| Crystal | Symmetry | Case | Method | Remark | Result |
|---|---|---|---|---|---|
| Mg<sub>2</sub>Hf<sub>2</sub>Pt<sub>3</sub> | R3m | neutral Pt vacancy defect (v<sub>Pt</sub>) (site 1 of 3), supercell of 28 atoms | DFT-PBEsol | - | N(E) within ~0.4 eV of E<sub>F</sub> 0.466 states/eV per atom |
| V<sub>2</sub>Te<sub>3</sub> | R-3 | - | DFT (r2SCAN) | not the ground state | N(E) within ~0.4 eV of E<sub>F</sub> 0.750 states/eV per atom; spin polarization P close to the Fermi level 87.82 %; Γ-point frequency of the computational cell's topmost phonon branch 233.2 1/cm; largest on-site spin moment 2.295 μ_B |
| YScZnIn | F-43m | (110) surface plane, slab thickness = 10.0 Å | hybrid DFT (HSE06) | - | work function φ 3.86 eV |
| Cs<sub>2</sub>TeCl<sub>4</sub>Br<sub>2</sub> | I4/mmm | neutral Cl vacancy defect (v<sub>Cl</sub>), supercell of 36 atoms | vdW-DF-cx | - | total magnetic moment per cell 1 μ_B; largest on-site spin moment 0.521 μ_B |
| Cr2AlC | R-3m | (11-20) surface, 7.0 Å film | PBEsol+DMFT | - | largest local d moment surviving at long times in the paramagnet 3.246 μ_B; instantaneous d-shell moment (maximum over sites) 3.527 μ_B |
| Sn<sub>4</sub>GeSSe<sub>9</sub> | Cm | 2D slab, thickness 1 layer | optB88-vdW | doubtful: it includes the strain energy of another functional's geometry | enthalpy of formation -0.16 eV per atom |
| Na19Li12Mg | Fm-3m | - | DFT-PBEsol | - | lattice parameter along the a axis 15.61 angstrom |
| Sc<sub>4</sub>SbS<sub>2</sub> | P2<sub>1</sub>/m | Cl incorporated on the S sublattice (Cl<sub>S</sub>), 1 of 8 replaced | DFT (r2SCAN) | - | N(E) within ~0.4 eV of E<sub>F</sub> 0.556 states/eV per atom |
| MgMnTeO<sub>6</sub> | P312 | - | PBEsol+DMFT | not the ground state | largest local d moment surviving at long times in the paramagnet 2.961 μ_B; instantaneous d-shell moment (maximum over sites) 3.160 μ_B |
| FePd<sub>3</sub>Cu | Cmcm | (001) surface plane, slab thickness = 7.7 Å | vdW-DF-C09 | - | work function φ 4.83 eV |
| trigonal silver fulminate (AgNCO) | R-3 | Li substituting for Ag, 1 in 6 | SCAN+rVV10 | doubtful: it includes the strain energy of another functional's geometry | ΔE<sub>sub</sub> -2.65 eV |
| HfTiTe<sub>4</sub> | Imma | (110) surface plane, slab thickness = 8.3 Å | PET-OMAD-S (machine-learned potential) | - | surface formation energy 0.41 J m⁻² |
| wurtz-stannite MgCu<sub>2</sub>SiSe<sub>4</sub> | - | Sb incorporated on the Se sublattice (Sb<sub>Se</sub>) (site 1 of 3), 1 of 16 replaced | vdW-DF-cx | doubtful: the moment doesn't fit the electron count, so bands are partly filled on this k-mesh | total magnetic moment per cell 0.749 μ_B; largest on-site spin moment 0.231 μ_B |
| NpPd2Si2 | I4/mmm | (100) surface, 4.0 Å film | hybrid DFT (HSE06) | not the ground state | work function φ 4.24 eV |
| ramsdellite titanium(IV) oxide | Pnma | Au incorporated on the Ti sublattice (Au<sub>Ti</sub>), 1 of 8 replaced | DFT (LDA) | - | total magnetic moment per cell 0.995 μ_B; largest on-site spin moment 0.348 μ_B |
| SrIrZnO<sub>5</sub> | C2/c | neutral Sr antisite on the Zn site (Sr<sub>Zn</sub>), pure-element reservoirs, 32-atom supercell | MS1 | doubtful: it includes the strain energy of another functional's geometry | ΔE<sub>f</sub> -0.90 eV |